Simulation summary

Calculations on the V(Ge)× defect (site 2 of 2) in G-phase Ni16Ti6Ge7 (29-atom supercell, referenced to the pure elements) with PET-OMat-S (machine-learned potential) yield a formation energy of 2.30 eV.

With PBEsol+D3(BJ), we obtain for the Si(Ge)× defect in hexagonal Ge3Si3N8 in P-6, No. 174 (28-atom supercell, referenced to the pure elements) (remark: doubtful: it includes the strain energy of another functional's geometry) a formation energy of -2.66 eV.

With DFT-r2SCAN, we obtain for a neutral B interstitial in In in R-3m (27-atom cell, from the pure elements) a formation energy of 1.99 eV.

With PBEsol+D3, we obtain for the V(O)× defect in tetragonal GeO2 in P4_32_12, No. 96 (supercell of 24 atoms, under oxygen-rich conditions) (remark: doubtful: it includes the strain energy of another functional's geometry) a formation energy of 2.94 eV.

With PET-MAD-S 1.6 (machine-learned potential), we obtain for a neutral Hf vacancy in HfTi3N4 in R-3m (32-atom cell, from the pure elements) a formation energy of 2.17 eV.

Calculations on a neutral H interstitial in InAlS3 in R3c (30-atom cell, from the pure elements) with DFT-PBE yield a formation energy of 1.39 eV.

Calculations on a neutral Mn vacancy in VMnB4 in Pmmm (24-atom cell, from the pure elements) with DFT (LDA) (remark: doubtful: it includes the strain energy of another functional's geometry) yield a formation energy of 1.60 eV.

Calculations on the Hf(Zr)× defect in trigonal Zr2HfCN2 in P-3m1, No. 164 (24-atom supercell, referenced to the pure elements) with DFT-PBEsol yield a formation energy of -0.10 eV.

Calculations on the V(S)× defect in trigonal WTaSSe3 in P3m1, No. 156 (24-atom supercell, referenced to the pure elements) with rev-vdW-DF2 yield a formation energy of 3.34 eV.

With PET-OMat-S (machine-learned potential), we obtain for the As(Ga)× defect in gallium arsenide (GaAs) (supercell of 32 atoms, under gallium-rich conditions) a formation energy of 2.54 eV.

With revTPSS, we obtain for the Sb(As)× defect in tetragonal In6P3As2Sb in P-4m2, No. 115 (24-atom supercell, referenced to the pure elements) (remark: doubtful: it includes the strain energy of another functional's geometry) a formation energy of 0.58 eV.

Calculations on the V(Pb)× defect (site 1 of 2) in trigonal PbGeC2 in P3m1, No. 156 (32-atom supercell, referenced to the pure elements) with DFT-r2SCAN (remark: doubtful: it includes the strain energy of another functional's geometry) yield a formation energy of 4.39 eV.

Calculations on the Ge(Sc)× defect in trigonal Sc2Ge2Te5 in P-3m1, No. 164 (36-atom supercell, referenced to the pure elements) with DFT (LDA) (remark: doubtful: it includes the strain energy of another functional's geometry) yield a formation energy of 3.01 eV.

With revTPSS, we obtain for a neutral Ga-on-In antisite in In3AlGa2N6 in P31m (36-atom cell, from the pure elements) (remark: doubtful: it includes the strain energy of another functional's geometry) a formation energy of -1.85 eV.

With SevenNet-0 (machine-learned potential), we obtain for the V(Ga)× defect in tetragonal indium gallium aluminum nitride (In2GaAlN4) in I-4, No. 82 (32-atom supercell, referenced to the pure elements) a formation energy of 7.52 eV.

Calculations on the H(i)× defect in orthorhombic molybdenum boride (MoB4) in Immm, No. 71 (supercell of 40 atoms, under boron-rich conditions) with revPBE (remark: doubtful: it includes the strain energy of another functional's geometry) yield a formation energy of 1.45 eV.

With SevenNet-0 (machine-learned potential), we obtain for the La(Rb)× defect in rhombohedral rubidium lanthanum sulfide (RbLaS2) in R-3m, No. 166 (biaxially strained by -2% in the (0001) plane, supercell of 28 atoms, pure-element chemical potentials) a formation energy of -0.38 eV.

Calculations on the Hf(i)× defect in trigonal Hf2SSe2Te in P3m1, No. 156 (biaxial ε∥ = +1.2%, (0001) plane in the ordered lattice's basis, cell size 24 atoms, μi at pure-element values) with PET-OMat-S (machine-learned potential) (remark: doubtful: it includes the strain energy of another functional's geometry) yield a formation energy of -0.85 eV.

With DFT-r2SCAN, we obtain for the V(Na)× defect in C15 NaAu2 (supercell of 24 atoms, under sodium-rich conditions) a formation energy of 1.49 eV.

With DFT (LDA), we obtain for a neutral Si vacancy in Si3As4 in P-43m (28-atom cell, Si-rich) a formation energy of 1.12 eV.

With DFT-PBE, we obtain for the Si(i)× defect in rhombohedral Si2GeSn in R3m, No. 160 (28-atom supercell, referenced to the pure elements) a formation energy of 2.39 eV.

With DFT-r2SCAN, we obtain for the Al(i)× defect in orthorhombic gallium aluminum phosphide (Ga3AlP4) in Amm2, No. 38 (32-atom supercell, referenced to the pure elements) (remark: doubtful: it includes the strain energy of another functional's geometry) a formation energy of 3.48 eV.

Calculations on the Hf(Zr)× defect in a sheet of hafnium zirconium sulfide (HfZrS4) (36-atom supercell, referenced to the pure elements) with MACE-MPA-0 (machine-learned potential) yield a formation energy of -0.21 eV.

Calculations on the V(Si)× defect (site 8 of 8) in monoclinic tin silicide (Sn3Si4) in Cm, No. 8 (supercell of 42 atoms, under silicon-rich conditions) with revPBE (remark: doubtful: it includes the strain energy of another functional's geometry) yield a formation energy of -1.32 eV.

With DFT (LDA), we obtain for the H(i)× defect in orthorhombic titanium nickel germanide (TiNiGe) in Pnma, No. 62 (24-atom supercell, referenced to the pure elements) (remark: doubtful: it includes the strain energy of another functional's geometry) a formation energy of -0.14 eV.

Calculations on the V(W)× defect (next to 5 S and 1 Te) in a sheet of W3S5Te (27-atom supercell, referenced to the pure elements) with DFT-r2SCAN (remark: doubtful: it includes the strain energy of another functional's geometry) yield a formation energy of 5.97 eV.

Calculations on a neutral In-on-P antisite in InAlPAs in R3m (28-atom cell, from the pure elements) with MACE-MPA-0 (machine-learned potential) yield a formation energy of 2.40 eV.

With DFT (LDA), we obtain for the V(Ge)× defect (site 2 of 5) in trigonal SnGe5Si2 in P3m1, No. 156 (32-atom supercell, referenced to the pure elements) (remark: doubtful: it includes the strain energy of another functional's geometry) a formation energy of 2.61 eV.

Calculations on a neutral Sn interstitial in ZrSnTe4 in P2/m (24-atom cell, from the pure elements) with DFT-r2SCAN (remark: doubtful: it includes the strain energy of another functional's geometry) yield a formation energy of 0.39 eV.

Calculations on a neutral S vacancy in ZnS in I-4m2 (under -1.2% of biaxial strain in the (001) plane, 32-atom cell, S-rich) with DFT-r2SCAN (remark: doubtful: it includes the strain energy of another functional's geometry) yield a formation energy of 4.39 eV.

Calculations on the Ta(V)× defect in orthorhombic titanium tantalum vanadium silicide (Ti2TaVSi4) in Pmm2, No. 25 (32-atom supercell, referenced to the pure elements) with DFT-r2SCAN yield a formation energy of 0.07 eV.

Calculations on a neutral In vacancy (next to 3 As and 1 P) in In2GaP2As in P3m1 (24-atom cell, from the pure elements) with MS2 (remark: doubtful: it includes the strain energy of another functional's geometry) yield a formation energy of 3.21 eV.